First-principles data

| Compound | Symmetry | Method | Formation energy [eV/atom] |
|---|---|---|---|
| RuCuAl$_{4}$ | #125 | PBEsol | -0.3 |
| Sc$_{5}$As$_{4}$S | #87 | PET-OMat-S (machine-learned potential) | -1.5 |